Compound	Case	Theory	Remark	Result
bare TiN(100)	reaction MoCl5 → MoCl4* + Cl* at a full inhibitor layer of hexanethiol (bound by HexSH → C6H13S* + ½ H2; 5.6 per nm²), less one molecule per cell,, 1.78 nm² cell, gas at 10 Pa	transition-state theory on rev-vdW-DF2//r²SCAN+rVV10	not checked against measurements; from a constrained structure, not a true saddle; the adsorbed precursor is ionized, so this holds only at about one per cell; the inhibitors move aside, over an unknown barrier; the top may be a constrained point on the way into the layer; with estimated vibrations	Arrhenius activation energy of the surface reaction starting from the adsorbed state at 400 °C 0.69 eV; log k (base 10, k in s⁻¹) for the surface reaction from the adsorbed state at 400 °C 7.0
amorphous HfO2 with 6.7 OH per nm²	reaction O-H* + MoO2Cl2 → O-MoO2Cl* + HCl at a full inhibitor layer of butanethiol (bound by BuSH + OH* → C4H9S* + H2O; 3.3 per nm²), less one molecule per cell,, 1.19 nm² cell, gas at 10 Pa	transition-state theory on optB88-vdW//r²SCAN+rVV10	not checked against measurements; one patch of a glass that a learned potential made; with estimated vibrations	Arrhenius activation energy of the surface reaction starting from the adsorbed state at 400 °C 0.62 eV; log k (base 10, k in s⁻¹) for the surface reaction from the adsorbed state at 400 °C 8.6; common logarithm of the rate coefficient for the reverse process (per second) at 400 °C 10.3; Ea for desorption of the gaseous product (Arrhenius, 400 °C) 0.39 eV; log10 of the desorption rate constant of the gaseous product in s⁻¹ at 400 °C 12.8; log10 γ (γ = reaction probability per collision) at 400 °C -0.8
amorphous Si3N4 with 4.3 NH2 and 4.3 NH per nm²	reaction N-H* + PH2(tBu) → N-PH(tBu)* + H2 (PH2(tBu) = (tert-butyl)phosphine), 1.16 nm² cell, gas at 10 Pa	transition-state theory on HSE06-D3(BJ)//r²SCAN+rVV10	r2SCAN+rVV10 missed its lab check on sticking probabilities; its edge-sharing tetrahedra may be unusually reactive; one patch of a glass that a learned potential made; the slab has a lower form; with estimated vibrations	Arrhenius activation energy of the surface reaction starting from the adsorbed state at 250 °C 2.21 eV; log k (base 10, k in s⁻¹) for the surface reaction from the adsorbed state at 250 °C -10.5; common logarithm of the rate coefficient for the reverse process (per second) at 250 °C -5.1; log10 γ (γ = reaction probability per collision) at 250 °C -21.6
bare Ru(0001)	reaction Ru(EtCp)2 → C14H17Ru* + H* (by C-H scission; Ru(EtCp)2 = bis(ethylcyclopentadienyl)ruthenium) at a full inhibitor layer of trichloro(propyl)silane (bound by Si(nPr)Cl3 → SiC3H7Cl* + 2 Cl*; 1.3 per nm²), less one molecule per cell,, 1.57 nm² cell, gas at 10 Pa	transition-state theory on optB88-vdW//r²SCAN+rVV10	not checked against measurements; with estimated vibrations	Arrhenius activation energy of the surface reaction starting from the adsorbed state at 250 °C 0.48 eV; log k (base 10, k in s⁻¹) for the surface reaction from the adsorbed state at 250 °C 8.5; common logarithm of the rate coefficient for the reverse process (per second) at 250 °C 6.8; log10 γ (γ = reaction probability per collision) at 250 °C 0.0
a-SiO2 with a surface OH coverage of 4.1 per nm²	reaction Ru(cymene)(chd) → Ru(cymene)* + chd (with further changes of bonds; Ru(cymene)(chd) = (1,3-cyclohexadiene)(p-cymene)ruthenium), A = 1.45 nm², P = 10 Pa	transition-state theory on ωB97M-V//r²SCAN+rVV10	r2SCAN+rVV10 missed its lab check on sticking probabilities; a lower path may exist; one patch of a glass that a learned potential made; other bonds change too; the products lie above the transition state; the saddle may be that of another motion; the slab has a lower form; with estimated vibrations	Arrhenius activation energy of the surface reaction starting from the adsorbed state at 250 °C 2.01 eV; log k (base 10, k in s⁻¹) for the surface reaction from the adsorbed state at 250 °C -7.4; log10 γ (γ = reaction probability per collision) at 250 °C -14.1
bare W(110)	reaction MoCl5 → MoCl4* + Cl* at a full inhibitor layer of diethyl disulfide (bound by Et2S2 → 2 C2H5S*; 2.7 per nm²), less one molecule per cell,, 1.48 nm² cell, gas at 10 Pa	transition-state theory on optB88-vdW//r²SCAN+rVV10	not checked against measurements; from a constrained structure, not a true saddle; the inhibitors move aside, over an unknown barrier; with estimated vibrations	Arrhenius activation energy of the surface reaction starting from the adsorbed state at 400 °C 0.56 eV; log k (base 10, k in s⁻¹) for the surface reaction from the adsorbed state at 400 °C 9.0; common logarithm of the rate coefficient for the reverse process (per second) at 400 °C 12.3; log10(r_fwd / s⁻¹) per site at 400 °C, reverse reaction neglected 4.1
a-TiO2 with a surface OH coverage of 4.1 per nm²	reaction [C4H10O3P]H* + HfCl4 → [C4H10O3P]HfCl3* + HCl at a full inhibitor layer of butylphosphonic acid (bound by BuPO3H2 + OH* → PC4H10O3* + H2O; 3.4 per nm²), less one molecule per cell,, A = 1.46 nm², P = 10 Pa	transition-state theory on r²SCAN+rVV10	not checked against measurements; an unconfirmed saddle; one patch of a glass that a learned potential made; the reference layer relaxed to a lower form; with estimated vibrations	Arrhenius activation energy of the surface reaction starting from the adsorbed state at 250 °C 0.71 eV; log10 of the forward prefactor in s⁻¹ at 250 °C, with the adsorbed state as the initial state 13.1; log k (base 10, k in s⁻¹) for the surface reaction from the adsorbed state at 250 °C 6.2; common logarithm of the rate coefficient for the reverse process (per second) at 250 °C 11.8; log10 γ (γ = reaction probability per collision) at 250 °C 0.0
amorphous Al2O3 with 7.2 OH per nm²	reaction [C2H3O2]* + Mo(C6H6)2 → [C2H3O2]Mo(C6H6)* + C6H6 at a full inhibitor layer of acetic acid (bound by AcOH + OH* → C2H3O2* + H2O; 5.4 per nm²), less one molecule per cell,, 1.11 nm² cell, gas at 10 Pa	transition-state theory on HSE06-D3(BJ)//r²SCAN+rVV10	not checked against measurements; a lower path may exist; from a constrained structure, not a true saddle; one patch of a glass that a learned potential made; the constraint may raise the top; the reference layer relaxed to a lower form; the slab has a lower form; the true top may be higher; with estimated vibrations	Arrhenius activation energy of the surface reaction starting from the adsorbed state at 250 °C 2.62 eV; log k (base 10, k in s⁻¹) for the surface reaction from the adsorbed state at 250 °C -13.6
bare Cu(111) surface	reaction HfCl4 → HfCl3* + Cl* at a full inhibitor layer of butanethiol (bound by BuSH → C4H9S* + ½ H2; 6.1 per nm²), A = 1.48 nm², P = 10 Pa	transition-state theory on r²SCAN+rVV10	not checked against measurements; a higher saddle may lie on the way; an inhibitor lifts off the surface, over an unknown barrier; includes a rearrangement of the surface; the inhibitors move aside, over an unknown barrier; with estimated vibrations	Arrhenius activation energy of the surface reaction starting from the adsorbed state at 250 °C 2.14 eV; log10 of the forward prefactor in s⁻¹ at 250 °C, with the adsorbed state as the initial state 12.7; log k (base 10, k in s⁻¹) for the surface reaction from the adsorbed state at 250 °C -7.9; log10 γ (γ = reaction probability per collision) at 250 °C -22.6
bare Mo(110) surface	reaction [CH3S]* + Mo(CO)6 → [CH3S]Mo(CO)5* + CO at a full inhibitor layer of methanethiol (bound by MeSH → CH3S* + ½ H2; 7.8 per nm²), A = 1.54 nm², P = 10 Pa	transition-state theory on optB88-vdW//r²SCAN+rVV10	not checked against measurements; from a constrained structure, not a true saddle; with estimated vibrations	Arrhenius activation energy of the surface reaction starting from the adsorbed state at 250 °C 1.91 eV; log k (base 10, k in s⁻¹) for the surface reaction from the adsorbed state at 250 °C -9.5; log10 γ (γ = reaction probability per collision) at 250 °C -21.7